Cu<sub>3</sub>Co<sub>3</sub>Se<sub>8</sub> (copper cobalt selenide) (R-3m)
functional: r2SCAN meta-GGA
bulk modulus: 95 GPa

InGe2 (Cmcm)
functional: r2SCAN meta-GGA
cell volume per atom: 24 Å³ per atom

Ca<sub>4</sub>HfAs<sub>4</sub> (calcium hafnium arsenide) (P-42<sub>1</sub>c)
functional: r2SCAN meta-GGA
theoretical density: 4.26 g/cc
signed distance to the hull of all other phases (positive above): 119 meV atom⁻¹
cohesion energy: 4.16 eV per atom

(01-15)-oriented rhombohedral Ba4Ni2ScRuO12 surface (R3m)
functional: r2SCAN+U
remark: may be polar
surface formation energy: 1.1 J m-2

BaLaNb<sub>2</sub>O<sub>7</sub> (barium lanthanum niobium oxide) (Imma)
functional: r2SCAN meta-GGA
theoretical density: 6.04 g/cc
signed distance to the hull of all other phases (positive above): 111 meV atom⁻¹
cohesion energy: 6.69 eV per atom
electronic density of states at the Fermi level N(E<sub>F</sub>): 0.25 per eV per atom

Fe<sub>3</sub>Sc<sub>5</sub>O<sub>12</sub> (iron scandium oxide) (P-6m2)
functional: r2SCAN meta-GGA
net magnetic moment μ: 0.0 μ_B/atom

Ni<sub>3</sub>PdSb<sub>3</sub> (nickel palladium antimonide) (R-3m)
functional: r2SCAN meta-GGA
net magnetic moment μ: 0.0 μ_B/atom

HfOs<sub>3</sub>B (hafnium osmium boride) (Pm-3m)
functional: DFT (PBEsol)
modulus of rigidity: 186 GPa
modulus of elasticity: 463 GPa

Ba6Ni3Sc2IrO18 (R-3m)
functional: r2SCAN+U
E<sub>f</sub>: -2.4 eV per atom

Cr<sub>2</sub>Ga<sub>3</sub>Si (chromium gallium silicide) (C2/m)
functional: r2SCAN meta-GGA
maximum local magnetic moment: 3.47 μ_B
net magnetization: 0.12 T
magnitude of the spin polarization at the Fermi level: 16 %
FM stabilisation energy against the most favourable competing order: -37 meV per magnetic atom

MoMn<sub>5</sub>C<sub>2</sub> (molybdenum manganese carbide) (Cmmm)
functional: r2SCAN meta-GGA
bulk modulus: 145 GPa

Mg<sub>3</sub>B<sub>20</sub> (magnesium boride) (R3m)
functional: r2SCAN meta-GGA
net magnetic moment μ: 0.0 μ_B/atom

Ni3Ga2Ge (Pnma)
functional: r2SCAN meta-GGA
theoretical density: 8.16 g/cc
signed distance to the hull of all other phases (positive above): 21 meV atom⁻¹
cohesion energy: 4.26 eV per atom
electronic density of states at the Fermi level N(E<sub>F</sub>): 0.42 per eV per atom

Ga<sub>2</sub>SiTe<sub>5</sub> (C2/m)
functional: r2SCAN+rVV10
computed VBM–CBM gap: 0.4 eV

Cr2MoO7 (Cm), (110) surface
functional: r2SCAN meta-GGA
surface formation energy: 0.4 J m-2

Ti3Ta3Mn6Ge5Si (P-62m)
functional: r2SCAN meta-GGA
net magnetic moment μ: 0.0 μ_B/atom

Sc-Sn compound Sc<sub>2</sub>Sn (P6<sub>3</sub>/mmc)
functional: the RPA on formation and cohesion (on r2SCAN's orbitals)
remark: from white Sn
formation energy from exact exchange plus RPA correlation (EXX+RPA): -0.54 eV per atom

BaAuInO<sub>4</sub> (barium gold indium oxide) (P2<sub>1</sub>/c)
functional: r2SCAN meta-GGA
cell volume per atom: 16 Å³ per atom

Ti<sub>3</sub>NbAs<sub>5</sub> (titanium niobium arsenide) (C2/m)
functional: r2SCAN+rVV10
net magnetic moment μ: 0.0 μ_B/atom

Li<sub>2</sub>Cu<sub>2</sub>O<sub>3</sub> (lithium copper oxide) (Cmcm)
functional: r2SCAN meta-GGA
cell volume per atom: 10 Å³ per atom

MgCu4Sb (F-43m)
functional: r2SCAN meta-GGA
net magnetic moment μ: 0.0 μ_B/atom

Fe2TiO5 (C2/m), transition: Néel
functional: HSE06 fit to orders
paramagnetic Curie temperature θ<sub>p</sub> by energy-mapping analysis with HSE06: -929 K

Mg<sub>3</sub>NbO<sub>5</sub> (magnesium niobium oxide) (P-1)
functional: r2SCAN meta-GGA
E<sub>f</sub>: -2.8 eV per atom

YMo<sub>3</sub>(BO<sub>3</sub>)<sub>4</sub> (R32), double counting: following, bands: r2scan, kelvin: 600
functional: r2SCAN+DMFT at 600 K, paramagnetic
PM-phase electronic gap within DMFT: 2.5 eV
largest screened local moment along one axis from paramagnetic DMFT: 2.83 μ_B
largest equal-time local moment ⟨m_z²⟩^(1/2) from dynamical mean-field theory (DMFT): 2.98 μ_B